Task: estimate the r²SCAN result for Pd4Pt2Sn (C2/m, #12).
Answer: average volume of palladium atoms by Bader partitioning 15.1 Å³, average volume of platinum atoms by Bader partitioning 17.0 Å³ and average volume of tin atoms by Bader partitioning 14.7 Å³

Q: What does r2SCAN+rVV10 give for C16H17NO4 (P2_1, #4)?
A: The average volume of carbon atoms by Bader partitioning is 9.3 Å³, the average volume of hydrogen atoms by Bader partitioning is 6.0 Å³, the average volume of oxygen atoms by Bader partitioning is 15.8 Å³ and the average volume of nitrogen atoms by Bader partitioning is 12.9 Å³.

Task: estimate the r²SCAN result for CaNi4Zn (P-6m2, #187).
Answer: average volume of calcium atoms by Bader partitioning 12.5 Å³, average volume of nickel atoms by Bader partitioning 14.4 Å³ and average volume of zinc atoms by Bader partitioning 13.2 Å³

Task: estimate the r2SCAN+rVV10 result for C2H4O (P2_1/c, #14).
Answer: average volume of carbon atoms by Bader partitioning 9.4 Å³, average volume of hydrogen atoms by Bader partitioning 6.1 Å³ and average volume of oxygen atoms by Bader partitioning 14.3 Å³

Task: estimate the r2SCAN+rVV10 result for NaTl2RhCl6 (Fm-3m).
Answer: average volume of sodium atoms by Bader partitioning 8.2 Å³, average volume of thallium atoms by Bader partitioning 31.0 Å³, average volume of rhodium atoms by Bader partitioning 12.8 Å³ and average volume of chlorine atoms by Bader partitioning 27.2 Å³

Q: What does r2SCAN+U give for Cr4O(PO4)2 (P2_1/c, #14)?
A: The average volume of chromium atoms by Bader partitioning is 11.2 Å³, the average volume of phosphorus atoms by Bader partitioning is 2.8 Å³ and the average volume of oxygen atoms by Bader partitioning is 13.7 Å³.

Q: What does r2SCAN+rVV10 give for CuMnFeTe3 (P21/m)?
A: The average volume of copper atoms by Bader partitioning is 14.0 Å³, the average volume of manganese atoms by Bader partitioning is 12.6 Å³, the average volume of iron atoms by Bader partitioning is 13.0 Å³ and the average volume of tellurium atoms by Bader partitioning is 35.0 Å³.

Task: estimate the r²SCAN result for ordered Na0.625Li0.375Br (R-3m, #166).
Answer: average volume of sodium atoms by Bader partitioning 9.4 Å³, average volume of lithium atoms by Bader partitioning 4.2 Å³ and average volume of bromine atoms by Bader partitioning 40.9 Å³

Q: What does r2SCAN+rVV10 give for BaAg2SnSe2S2 (C2, #5)?
A: The average volume of silver atoms by Bader partitioning is 22.1 Å³, the average volume of barium atoms by Bader partitioning is 27.1 Å³, the average volume of tin atoms by Bader partitioning is 18.4 Å³, the average volume of selenium atoms by Bader partitioning is 31.4 Å³ and the average volume of sulfur atoms by Bader partitioning is 28.8 Å³.

Task: estimate the r²SCAN result for Pd2ZrGa (Fm-3m).
Answer: average volume of palladium atoms by Bader partitioning 19.1 Å³, average volume of zirconium atoms by Bader partitioning 12.9 Å³ and average volume of gallium atoms by Bader partitioning 14.8 Å³

Task: estimate the r2SCAN+rVV10 result for C24H37AuCl4O10 (P-1, #2).
Answer: average volume of gold atoms by Bader partitioning 21.1 Å³, average volume of hydrogen atoms by Bader partitioning 5.7 Å³, average volume of carbon atoms by Bader partitioning 8.8 Å³, average volume of oxygen atoms by Bader partitioning 13.4 Å³ and average volume of chlorine atoms by Bader partitioning 30.3 Å³

Q: What does r2SCAN+rVV10 give for La8P3OSe4 (R-3m)?
A: The average volume of lanthanum atoms by Bader partitioning is 22.9 Å³, the average volume of phosphorus atoms by Bader partitioning is 30.7 Å³, the average volume of oxygen atoms by Bader partitioning is 17.8 Å³ and the average volume of selenium atoms by Bader partitioning is 32.8 Å³.

Q: What does r²SCAN give for ZnAs4 (P2_1/c, #14)?
A: The average volume of zinc atoms by Bader partitioning is 14.5 Å³ and the average volume of arsenic atoms by Bader partitioning is 23.9 Å³.

Q: What does r²SCAN give for Ta4Mn2Si5 (Ibam, #72)?
A: The average volume of tantalum atoms by Bader partitioning is 14.3 Å³, the average volume of manganese atoms by Bader partitioning is 11.0 Å³ and the average volume of silicon atoms by Bader partitioning is 15.5 Å³.

Task: estimate the r2SCAN+rVV10 result for KTl3Th2Te6 (C2/m, #12).
Answer: average volume of potassium atoms by Bader partitioning 21.3 Å³, average volume of thallium atoms by Bader partitioning 33.4 Å³, average volume of thorium atoms by Bader partitioning 24.7 Å³ and average volume of tellurium atoms by Bader partitioning 46.4 Å³

Task: estimate the r²SCAN result for Y10Sn3As3 (P-62m).
Answer: average volume of yttrium atoms by Bader partitioning 19.3 Å³, average volume of tin atoms by Bader partitioning 39.8 Å³ and average volume of arsenic atoms by Bader partitioning 34.6 Å³

Task: estimate the r2SCAN+rVV10 result for K3CePm2Se6 (C2/m, #12).
Answer: average volume of potassium atoms by Bader partitioning 21.5 Å³, average volume of cerium atoms by Bader partitioning 21.4 Å³, average volume of promethium atoms by Bader partitioning 19.5 Å³ and average volume of selenium atoms by Bader partitioning 40.0 Å³

Task: estimate the r²SCAN result for Hf2CoSb (P2_1/m, #11).
Answer: average volume of hafnium atoms by Bader partitioning 15.3 Å³, average volume of cobalt atoms by Bader partitioning 19.1 Å³ and average volume of antimony atoms by Bader partitioning 27.7 Å³

Task: estimate the r²SCAN result for Ag3ScF6 (P6_322, #182).
Answer: average volume of silver atoms by Bader partitioning 19.2 Å³, average volume of scandium atoms by Bader partitioning 8.2 Å³ and average volume of fluorine atoms by Bader partitioning 14.4 Å³

Task: estimate the r²SCAN result for Zn5Ga4Al2 (C2/m).
Answer: average volume of zinc atoms by Bader partitioning 15.5 Å³, average volume of gallium atoms by Bader partitioning 19.0 Å³ and average volume of aluminum atoms by Bader partitioning 13.2 Å³

Task: estimate the r²SCAN result for Li13P4N10Br3 (Fm-3m, #225).
Answer: average volume of lithium atoms by Bader partitioning 3.3 Å³, average volume of phosphorus atoms by Bader partitioning 3.6 Å³, average volume of nitrogen atoms by Bader partitioning 17.7 Å³ and average volume of bromine atoms by Bader partitioning 35.8 Å³

Q: What does r²SCAN give for EuLu2O4 (Pnma, #62)?
A: The average volume of europium atoms by Bader partitioning is 17.2 Å³, the average volume of lutetium atoms by Bader partitioning is 11.8 Å³ and the average volume of oxygen atoms by Bader partitioning is 13.8 Å³.

Q: What does r²SCAN give for NaAuGe (Imm2, #44)?
A: The average volume of sodium atoms by Bader partitioning is 8.9 Å³, the average volume of gold atoms by Bader partitioning is 29.2 Å³ and the average volume of germanium atoms by Bader partitioning is 22.3 Å³.

Q: What does r²SCAN give for YSc2SnB (P4/mmm, #123)?
A: The average volume of yttrium atoms by Bader partitioning is 16.3 Å³, the average volume of scandium atoms by Bader partitioning is 12.9 Å³, the average volume of tin atoms by Bader partitioning is 45.0 Å³ and the average volume of boron atoms by Bader partitioning is 22.3 Å³.